First-principles data

Within PBEsol, cubic Cu₄CoZr (F-43m) is found to have a lattice constant a of 6.733 Å, a density of 8.799 g/cm³ and a mean distance to the nearest neighbour of 2.507 Å.
Within r²SCAN, tetragonal WMoO₆ (P4mm) (-1.6% strain applied along the [110] axis) is found to have a lattice constant a of 5.249 Å, a lattice constant c of 4.056 Å, a density of 5.584 g/cm³, a mean distance to the nearest neighbour of 1.802 Å, a shortest distance from Mo to its first shell of neighbours of 1.704 Å and a longest distance from Mo to its first shell of neighbours of 1.902 Å.
Within HSE06, rhombohedral AgNa₄I₅ (R-3m) is found to have a lattice constant a of 4.539 Å, a lattice constant c of 55.54 Å, a density of 4.195 g/cm³ and a mean distance to the nearest neighbour of 3.195 Å.
Within PBEsol, tetragonal Co₄PdPt₃ (P4mm) (ferromagnetically ordered) is found to have a lattice constant a of 2.660 Å, a lattice constant c of 14.50 Å, a density of 15.02 g/cm³ and a mean distance to the nearest neighbour of 2.552 Å.
Within HSE06, trigonal Zn₃Cd₃Se₅Te (P3m1) (+1.6% isotropic strain within the (0001) plane) is found to have a lattice constant a of 4.301 Å, a lattice constant c of 20.66 Å, a density of 5.298 g/cm³, a mean distance to the nearest neighbour of 2.555 Å, a shortest distance from Se to its first shell of neighbours of 2.468 Å and a longest distance from Se to its first shell of neighbours of 2.663 Å.
Within HSE06+D3, triclinic C₈H₈ClNO₆ (P-1) (under 2 GPa) is found to have a lattice constant a of 4.756 Å, a lattice constant b of 8.144 Å, a lattice constant c of 11.90 Å, a density of 1.899 g/cm³, a mean distance to the nearest neighbour of 1.164 Å and a shortest distance from H to its first shell of neighbours of 0.988 Å.
Within HSE06, monoclinic Al₂SSe₂ (Cc) (+1% strain applied along the [001] axis) is found to have a lattice constant a of 11.71 Å, a lattice constant b of 6.633 Å, a lattice constant c of 7.424 Å, a density of 3.300 g/cm³, a mean distance to the nearest neighbour of 2.280 Å and a shortest distance from Al to its first shell of neighbours of 2.182 Å.
K2OsBr6 (Fm-3m) (-1% uniaxial strain along [111]) was studied in r²SCAN, where its lattice constant a equals 10.33 Å, its density equals 4.508 g/cm³, its mean distance to the nearest neighbour equals 2.744 Å, its shortest distance from Os to its first shell of neighbours equals 2.490 Å, its longest distance from Os to its first shell of neighbours equals 2.490 Å and its mean transverse strain equals 0.257 %. In experiments on unstrained K2OsBr6 (K2PtCl6 type (J1_1), Fm-3m), a = 10.32 Å.
Within PBEsol, hexagonal GaMn₃ (P6₃/mmc) (remark: not the ground state) is found to have a lattice constant a of 5.064 Å, a lattice constant c of 4.089 Å, a density of 8.578 g/cm³, a mean distance to the nearest neighbour of 2.447 Å, a shortest distance from Mn to its first shell of neighbours of 2.419 Å and a longest distance from Mn to its first shell of neighbours of 2.645 Å. Experimentally, GaMn3 (D0_19, P63/mmc) has a = 5.31, c = 4.358 Å (sputtered film on Ru (0001)). Experimentally, GaMn3 (tetragonal, I4/mmm) has a density of 7184 kg/m³ (300 K, from X-ray cell).
tetragonal Al₆CuCoPt₄ (I4/mmm) (+0.5% isotropic strain within the (001) plane) was studied in r²SCAN, where its lattice constant a equals 4.332 Å, its lattice constant c equals 17.51 Å, its density equals 10.77 g/cm³, its mean distance to the nearest neighbour equals 2.576 Å, its shortest distance from Al to its first shell of neighbours equals 2.553 Å and its longest distance from Al to its first shell of neighbours equals 3.063 Å.
Within HSE06, In2Ga3P5 (Cm) (-1.2% uniaxial strain along [010]) is found to have a lattice constant a of 13.20 Å, a lattice constant b of 3.926 Å, a lattice constant c of 9.794 Å, a density of 4.440 g/cm³, a mean distance to the nearest neighbour of 2.399 Å and a shortest distance from P to its first shell of neighbours of 2.359 Å.
orthorhombic Co₇Ni₂ (Immm) was studied in PBEsol, where its lattice constant a equals 2.445 Å, its lattice constant b equals 3.472 Å, its lattice constant c equals 22.06 Å, its density equals 9.397 g/cm³, its mean distance to the nearest neighbour equals 2.443 Å and its shortest distance from Co to its first shell of neighbours equals 2.439 Å.